Relaxed structures from a DFT study of interstitial Cu at the Ga core of the 30° Shockley partial in GaP (F-43m)

They can include metastable forms and reference structures, such as a clean host or a free molecule. Learned potentials proposed many of the starting structures, and made any amorphous part.

The defect in the dipole's cell (CuGa288P288, charge -1), relaxed in r2SCAN:
577
Lattice="20.6184 -18.908 0.9328 19.5518 18.908 -0.8187 0 0 15.4207" pbc="T T T"
P 12.016 9.046 -0.347
Ga 27.62 9.826 -0.276
P 16.533 5.895 -0.178
P 23.223 5.884 -0.151
Ga 25.441 6.667 -0.202
P 18.738 9.032 -0.158
P 25.41 9.026 -0.203
Ga 14.259 9.842 -0.224
Ga 20.964 9.814 -0.153
P 14.277 12.2 -0.197
Ga 16.598 3.54 -0.116
Ga 18.765 6.675 -0.148
P 20.966 12.173 -0.116
Ga 16.514 12.978 -0.123
Ga 23.185 12.956 -0.144
P 23.21 15.316 -0.07
Ga 14.626 0.396 0.049
P 16.573 15.335 -0.036
Ga 18.809 16.125 -0.014
P 12.47 -0.443 0.139
Ga 25.823 -2.757 0.223
Ga 12.491 -2.809 0.277
P 30.445 -3.5 0.371
Ga 10.313 -6.061 0.452
Ga 30.404 -5.858 0.482
P 10.345 -3.745 0.457
P 8.068 -6.74 0.571
Ga 5.859 -2.792 0.69
Cu 32.704 -2.723 0.841
P 5.906 -0.414 0.825
Ga 3.756 0.421 0.932
P 39.639 -0.412 1.069
Ga 37.429 0.384 1.135
P 4.058 2.77 1.159
Ga 6.327 3.542 1.22
P 6.385 5.903 1.318
P 32.987 -0.406 1.359
Ga 33.174 3.608 1.453
P 33.203 5.959 1.485
Ga 8.64 6.666 1.497
P 9.213 -0.603 1.616
P 10.985 2.697 1.623
P 30.962 2.895 1.611
Ga 28.76 6.724 1.608
P 28.742 9.072 1.63
Ga 10.902 9.868 1.558
Ga 13.213 3.533 1.729
P 13.162 5.892 1.655
P 26.561 5.895 1.715
Ga 15.401 6.682 1.734
P 15.384 9.04 1.714
Ga 24.299 9.808 1.733
P 28.968 -0.402 1.835
P 17.723 2.744 1.835
P 24.409 2.741 1.828
Ga 19.949 3.528 1.842
Ga 26.621 3.529 1.76
P 19.884 5.886 1.787
Ga 22.108 6.668 1.777
P 22.079 9.027 1.77
Ga 17.619 9.824 1.767
P 17.633 12.183 1.804
P 24.293 12.166 1.765
Ga 19.861 12.968 1.822
Ga 24.542 0.381 1.921
P 19.913 15.329 1.903
Ga 22.137 16.126 1.886
P 15.649 -0.401 2.029
P 22.326 -0.407 1.963
Ga 11.304 0.374 1.992
Ga 17.861 0.39 1.985
P 18.008 -16.146 2.131
Ga 20.228 -15.35 2.096
P 20.23 -3.546 2.103
Ga 15.776 -2.76 2.13
Ga 22.455 -2.764 2.103
P 20.295 -12.986 2.168
Ga 15.866 -12.179 2.227
Ga 22.525 -12.2 2.176
P 15.867 -9.823 2.248
P 22.548 -9.838 2.202
Ga 24.785 -9.055 2.242
Ga 18.088 -9.044 2.204
P 18.065 -6.686 2.186
P 24.777 -6.692 2.215
Ga 20.29 -5.904 2.169
P 13.57 -3.562 2.221
P 26.97 -3.536 2.189
Ga 29.23 -2.752 2.198
Ga 13.61 -5.922 2.263
Ga 27.018 -5.899 2.277
Ga 9.188 -2.891 2.308
Ga 31.03 0.649 2.288
P 29.283 -9.865 2.387
Ga 11.417 -9.077 2.373
P 11.402 -6.726 2.4
P 31.551 -6.671 2.44
Ga 6.954 -5.962 2.511
P 6.973 -3.61 2.563
Ga 7.212 0.39 2.632
Ga 33.798 -5.85 2.657
P 33.815 -3.512 2.676
Ga 36.055 -2.808 2.846
P 2.733 -0.411 2.865
Ga 0.532 0.397 2.924
P 36.359 -0.434 3.058
P 7.498 2.709 3.135
Ga 34.198 0.411 3.23
P 34.263 2.791 3.355
Ga 32.097 6.723 3.43
Ga 9.778 3.447 3.475
Ga 29.89 3.696 3.544
P 9.775 5.835 3.456
P 29.858 6.021 3.54
P 12.019 9.039 3.511
Ga 12.015 6.666 3.559
Ga 25.448 6.676 3.647
P 25.416 9.035 3.649
Ga 14.262 9.832 3.634
Ga 27.63 9.832 3.574
P 14.349 2.74 3.698
P 27.735 2.747 3.678
Ga 16.587 3.529 3.742
Ga 23.292 3.526 3.749
P 16.528 5.887 3.677
P 23.23 5.887 3.701
Ga 18.761 6.671 3.707
P 18.74 9.031 3.695
Ga 20.967 9.816 3.702
P 14.281 12.191 3.658
P 20.979 12.179 3.737
Ga 16.518 12.971 3.739
Ga 23.201 12.967 3.709
Ga 27.838 0.357 3.78
P 21.075 2.741 3.777
P 16.584 15.33 3.83
P 23.255 15.333 3.781
P 19.003 -0.404 3.903
P 25.626 -0.409 3.879
Ga 14.472 0.391 3.927
Ga 21.212 0.384 3.88
Ga 18.813 16.122 3.851
P 21.332 -16.141 4.017
Ga 23.568 -15.343 4.026
Ga 19.113 -2.761 4.021
P 12.229 -0.418 4.037
Ga 16.918 -15.336 4.08
P 16.968 -12.973 4.14
P 23.641 -12.982 4.107
Ga 19.188 -12.191 4.104
P 19.2 -9.83 4.129
Ga 21.428 -9.048 4.126
P 21.411 -6.688 4.106
Ga 16.952 -5.907 4.115
Ga 23.644 -5.909 4.127
P 23.585 -3.55 4.054
P 16.898 -3.549 4.054
Ga 12.437 -2.772 4.136
Ga 25.819 -2.762 4.079
Ga 25.883 -12.2 4.168
P 25.917 -9.834 4.183
Ga 14.758 -9.051 4.187
P 14.736 -6.696 4.176
P 28.176 -6.667 4.233
P 30.458 -3.451 4.22
P 12.545 -9.841 4.27
Ga 28.163 -9.043 4.285
Ga 10.258 -5.903 4.315
Ga 30.425 -5.832 4.319
P 10.219 -3.511 4.327
P 8.059 -6.72 4.425
Ga 5.932 -2.791 4.538
Ga 32.779 -2.764 4.631
P 6.187 -0.424 4.635
Ga 3.938 0.394 4.755
Ga 31.027 0.625 4.762
P 39.594 -0.415 4.946
Ga 37.395 0.39 5.017
P 4.089 2.758 5.004
P 33.065 -0.426 5.116
Ga 6.345 3.532 5.06
P 6.395 5.898 5.161
Ga 33.189 3.622 5.298
P 33.207 5.968 5.344
Ga 8.645 6.666 5.345
P 30.991 2.881 5.429
Ga 10.9 9.865 5.409
P 10.942 2.671 5.503
P 13.152 5.872 5.516
Ga 28.752 6.739 5.487
P 28.739 9.083 5.494
Ga 13.193 3.506 5.594
Ga 26.611 3.534 5.594
P 19.886 5.885 5.639
P 26.556 5.899 5.569
Ga 15.395 6.666 5.591
Ga 22.109 6.666 5.628
P 15.385 9.026 5.569
P 22.078 9.024 5.624
Ga 17.621 9.813 5.623
Ga 24.297 9.805 5.587
P 24.288 12.161 5.625
P 29.066 -0.353 5.703
P 17.728 2.744 5.685
P 24.4 2.743 5.682
Ga 19.951 3.528 5.693
P 17.642 12.173 5.658
Ga 19.87 12.964 5.675
Ga 22.152 16.131 5.729
P 15.668 -0.407 5.824
P 22.306 -0.408 5.829
Ga 17.873 0.389 5.803
Ga 24.515 0.382 5.792
P 19.93 15.326 5.753
P 18.004 -16.144 5.992
Ga 20.226 -15.345 5.956
P 20.294 -12.982 6.025
Ga 22.523 -12.191 6.033
P 18.064 -6.685 6.047
Ga 20.288 -5.905 6.027
P 13.572 -3.567 6.042
P 20.227 -3.546 5.964
P 27 -3.52 6.038
Ga 15.776 -2.764 5.968
Ga 22.452 -2.765 5.961
Ga 11.173 0.365 6.043
Ga 15.87 -12.177 6.083
P 15.869 -9.821 6.109
P 22.551 -9.829 6.057
Ga 18.089 -9.043 6.063
Ga 24.789 -9.046 6.099
P 24.787 -6.682 6.069
Ga 13.614 -5.926 6.103
Ga 27.03 -5.886 6.133
Ga 29.251 -2.694 6.065
P 29.283 -9.864 6.239
Ga 11.416 -9.078 6.196
P 11.405 -6.729 6.191
P 31.537 -6.666 6.295
Ga 6.949 -5.973 6.378
Ga 9.155 -2.888 6.377
Ga 33.792 -5.909 6.514
P 6.949 -3.626 6.457
P 33.833 -3.547 6.617
Ga 36.092 -2.777 6.699
P 2.77 -0.405 6.659
Ga 0.564 0.398 6.737
Ga 7.081 0.409 6.687
P 36.277 -0.408 6.939
P 7.461 2.737 7.012
P 9.155 -0.596 7.064
Ga 34.065 0.41 7.075
P 34.239 2.781 7.206
Ga 9.755 3.466 7.345
P 9.766 5.847 7.314
Ga 32.086 6.731 7.287
Ga 29.889 3.602 7.377
P 29.869 5.959 7.384
Ga 12.011 6.668 7.413
P 12.017 9.043 7.364
Ga 27.618 9.829 7.434
P 27.709 2.769 7.527
P 16.536 5.89 7.532
Ga 25.438 6.671 7.502
P 25.409 9.029 7.504
Ga 14.264 9.822 7.486
P 14.289 12.184 7.513
Ga 27.878 0.411 7.589
P 14.373 2.739 7.552
P 21.067 2.739 7.633
Ga 16.599 3.536 7.594
Ga 23.285 3.526 7.605
P 23.221 5.885 7.557
Ga 18.767 6.671 7.562
P 18.742 9.028 7.553
Ga 20.968 9.811 7.558
P 20.971 12.171 7.595
Ga 16.53 12.966 7.587
Ga 23.189 12.955 7.567
P 23.215 15.315 7.642
P 25.661 -0.397 7.712
Ga 21.175 0.381 7.738
P 16.596 15.327 7.676
Ga 18.834 16.126 7.699
P 12.471 -0.443 7.849
P 18.96 -0.402 7.763
Ga 14.626 0.395 7.759
P 21.343 -16.142 7.865
Ga 16.905 -15.349 7.938
Ga 23.579 -15.345 7.87
P 16.879 -3.545 7.91
P 23.596 -3.545 7.904
Ga 19.096 -2.759 7.875
Ga 25.832 -2.751 7.927
P 16.962 -12.983 7.997
P 23.645 -12.984 7.954
Ga 19.183 -12.197 7.962
Ga 25.889 -12.209 8.017
P 19.201 -9.834 7.985
P 25.918 -9.84 8.037
Ga 14.746 -9.048 8.043
Ga 21.429 -9.049 7.982
P 14.72 -6.69 8.034
P 21.415 -6.688 7.96
Ga 16.939 -5.904 7.972
Ga 23.649 -5.905 7.98
Ga 12.491 -2.809 7.987
P 12.524 -9.82 8.127
Ga 28.162 -9.048 8.142
P 28.171 -6.671 8.092
P 30.428 -3.452 8.093
Ga 10.313 -6.06 8.163
Ga 30.417 -5.838 8.187
P 10.344 -3.745 8.168
P 8.067 -6.738 8.282
Ga 5.863 -2.792 8.401
Ga 32.702 -2.716 8.534
P 5.909 -0.414 8.537
Ga 3.76 0.421 8.646
P 39.641 -0.411 8.782
Ga 37.432 0.387 8.848
P 4.06 2.77 8.87
Ga 6.328 3.542 8.931
P 32.878 -0.369 8.963
P 6.385 5.903 9.028
Ga 33.166 3.598 9.16
P 33.198 5.951 9.193
Ga 8.64 6.664 9.207
P 9.215 -0.603 9.327
P 10.985 2.696 9.333
P 30.949 2.895 9.309
Ga 28.755 6.73 9.32
P 28.74 9.077 9.342
Ga 10.898 9.861 9.267
Ga 13.214 3.53 9.439
P 13.163 5.889 9.365
P 26.554 5.906 9.421
Ga 15.403 6.675 9.445
P 15.388 9.032 9.425
Ga 24.299 9.808 9.444
P 17.724 2.744 9.546
P 24.4 2.744 9.535
Ga 26.608 3.545 9.464
P 19.885 5.884 9.498
Ga 22.109 6.667 9.488
P 22.08 9.025 9.481
Ga 17.623 9.818 9.478
P 17.639 12.177 9.516
P 24.295 12.166 9.477
Ga 19.866 12.965 9.533
P 28.881 -0.395 9.56
Ga 24.517 0.383 9.621
Ga 19.949 3.527 9.552
P 19.921 15.326 9.618
Ga 22.143 16.125 9.598
P 15.649 -0.402 9.74
P 22.307 -0.408 9.666
Ga 11.305 0.374 9.703
Ga 17.862 0.39 9.695
P 18.01 -16.148 9.843
Ga 20.232 -15.35 9.807
P 20.225 -3.548 9.809
Ga 15.775 -2.76 9.841
Ga 22.449 -2.765 9.806
P 20.295 -12.987 9.879
Ga 15.862 -12.186 9.937
Ga 22.526 -12.2 9.887
P 22.549 -9.838 9.912
Ga 18.085 -9.048 9.914
P 18.063 -6.689 9.896
P 24.778 -6.692 9.924
Ga 20.287 -5.906 9.878
P 13.57 -3.562 9.932
P 26.973 -3.537 9.897
Ga 30.936 0.63 9.903
P 15.865 -9.828 9.958
Ga 24.786 -9.054 9.953
Ga 13.61 -5.922 9.974
Ga 27.018 -5.899 9.994
Ga 9.189 -2.891 10.02
Ga 29.214 -2.715 9.951
P 29.281 -9.866 10.098
Ga 11.415 -9.074 10.085
P 11.402 -6.724 10.111
P 31.536 -6.67 10.152
Ga 6.955 -5.962 10.224
P 6.974 -3.61 10.275
Ga 7.214 0.389 10.344
Ga 33.793 -5.915 10.365
P 33.837 -3.554 10.442
Ga 36.102 -2.791 10.547
P 2.732 -0.412 10.577
Ga 0.531 0.396 10.638
P 36.326 -0.426 10.759
P 7.499 2.708 10.845
Ga 34.127 0.351 10.877
P 34.245 2.748 11.048
Ga 32.094 6.718 11.139
Ga 9.778 3.446 11.186
P 9.774 5.833 11.166
P 29.855 6.017 11.246
P 12.017 9.038 11.219
Ga 29.88 3.691 11.252
Ga 12.014 6.664 11.268
Ga 14.26 9.828 11.339
Ga 27.63 9.833 11.288
P 14.35 2.74 11.409
P 27.713 2.767 11.381
P 16.528 5.886 11.39
P 23.229 5.886 11.413
Ga 18.762 6.67 11.419
Ga 25.446 6.679 11.36
P 18.74 9.03 11.408
P 25.416 9.037 11.361
Ga 20.968 9.815 11.413
P 14.278 12.186 11.371
P 20.979 12.177 11.449
Ga 16.515 12.969 11.444
Ga 23.202 12.966 11.421
Ga 27.761 0.388 11.477
P 21.074 2.74 11.489
Ga 16.589 3.528 11.455
Ga 23.29 3.526 11.461
P 16.571 15.327 11.545
P 23.256 15.331 11.495
P 19.002 -0.405 11.615
P 25.577 -0.411 11.582
Ga 14.474 0.391 11.638
Ga 21.21 0.383 11.592
Ga 18.803 16.121 11.558
P 21.332 -16.143 11.729
Ga 23.569 -15.344 11.737
Ga 19.112 -2.762 11.731
P 12.23 -0.418 11.748
Ga 16.9 -15.356 11.787
P 16.958 -12.988 11.849
P 23.639 -12.984 11.817
Ga 19.18 -12.201 11.814
P 19.195 -9.837 11.839
Ga 21.423 -9.054 11.835
P 21.405 -6.694 11.814
Ga 16.951 -5.909 11.825
Ga 23.638 -5.914 11.836
P 16.898 -3.551 11.764
P 23.571 -3.555 11.756
Ga 12.438 -2.772 11.847
Ga 25.799 -2.762 11.78
Ga 25.882 -12.202 11.879
P 25.915 -9.836 11.894
Ga 14.756 -9.054 11.897
P 14.735 -6.698 11.886
P 28.172 -6.671 11.946
P 12.543 -9.846 11.98
Ga 28.161 -9.046 12
Ga 10.258 -5.902 12.027
Ga 30.42 -5.835 12.049
P 10.22 -3.51 12.039
P 30.444 -3.448 11.951
P 8.06 -6.72 12.138
Ga 5.933 -2.792 12.25
P 6.186 -0.425 12.346
Ga 32.766 -2.778 12.414
Ga 30.976 0.62 12.367
Ga 3.937 0.393 12.466
P 39.576 -0.415 12.65
Ga 37.371 0.387 12.732
P 4.088 2.756 12.715
P 33.018 -0.42 12.845
Ga 6.344 3.53 12.77
P 6.393 5.895 12.872
Ga 33.179 3.598 12.996
P 33.203 5.951 13.048
P 30.979 2.855 13.128
Ga 8.643 6.663 13.055
Ga 10.897 9.868 13.118
P 10.942 2.672 13.213
P 13.15 5.874 13.225
Ga 28.755 6.732 13.199
P 28.74 9.078 13.205
Ga 13.193 3.508 13.305
Ga 26.607 3.54 13.309
P 26.555 5.903 13.282
Ga 15.393 6.672 13.301
Ga 22.11 6.666 13.341
P 15.381 9.033 13.281
P 22.078 9.024 13.336
Ga 17.617 9.818 13.332
Ga 24.297 9.804 13.3
P 24.288 12.16 13.337
P 29.01 -0.37 13.357
P 17.729 2.744 13.398
P 24.399 2.742 13.395
Ga 19.953 3.527 13.406
P 19.886 5.885 13.352
P 17.634 12.178 13.368
Ga 19.862 12.966 13.384
Ga 22.143 16.131 13.438
P 15.67 -0.407 13.537
P 22.301 -0.41 13.545
Ga 17.875 0.389 13.517
Ga 24.508 0.381 13.513
P 19.919 15.328 13.463
P 17.994 -16.147 13.701
Ga 20.218 -15.349 13.665
P 20.288 -12.986 13.735
Ga 22.518 -12.196 13.743
Ga 20.286 -5.907 13.738
P 20.225 -3.549 13.673
P 26.951 -3.539 13.737
Ga 15.778 -2.764 13.68
Ga 22.45 -2.767 13.671
Ga 15.864 -12.185 13.791
P 15.865 -9.827 13.817
P 22.544 -9.836 13.766
Ga 24.782 -9.055 13.81
Ga 18.086 -9.047 13.772
P 18.062 -6.688 13.757
P 24.774 -6.693 13.778
Ga 13.614 -5.926 13.814
Ga 27.015 -5.903 13.847
P 13.573 -3.568 13.753
Ga 29.195 -2.755 13.811
Ga 11.174 0.365 13.753
Ga 11.417 -9.081 13.907
P 11.405 -6.731 13.902
P 29.281 -9.869 13.951
P 31.539 -6.672 14.008
Ga 6.948 -5.974 14.09
Ga 9.155 -2.888 14.088
Ga 33.79 -5.862 14.22
P 6.949 -3.626 14.169
P 33.769 -3.535 14.389
Ga 36.017 -2.803 14.408
P 2.762 -0.405 14.366
Ga 0.553 0.395 14.444
Ga 7.081 0.408 14.397
P 36.269 -0.424 14.649
P 7.46 2.737 14.722
P 9.154 -0.596 14.773
Ga 34.08 0.427 14.838
P 34.24 2.798 14.914
P 9.766 5.848 15.024
Ga 32.089 6.723 14.994
Ga 31.228 -0.98 15.112
Ga 9.755 3.467 15.055
Ga 29.896 3.582 15.09
P 29.874 5.945 15.094
Ga 12.011 6.673 15.123
P 27.712 2.763 15.234
Ga 27.894 0.405 15.297
P 14.373 2.74 15.262
P 21.07 2.738 15.347
Ga 23.289 3.524 15.32
P 25.674 -0.401 15.427
P 18.964 -0.402 15.478
Ga 21.181 0.38 15.457
P 21.337 -16.145 15.573
Ga 16.904 -15.341 15.648
Ga 23.574 -15.35 15.579
P 16.882 -3.545 15.622
P 23.589 -3.547 15.616
Ga 19.099 -2.76 15.588
P 16.963 -12.978 15.707
P 23.639 -12.99 15.664
Ga 19.183 -12.195 15.672
Ga 25.883 -12.217 15.727
P 25.908 -9.852 15.747
P 19.201 -9.833 15.695
Ga 21.428 -9.05 15.693
P 14.721 -6.691 15.744
P 21.413 -6.689 15.671
Ga 16.94 -5.905 15.682
Ga 23.646 -5.908 15.692
P 12.525 -9.826 15.835
Ga 14.746 -9.05 15.753
P 28.157 -6.693 15.799
Ga 28.15 -9.06 15.852
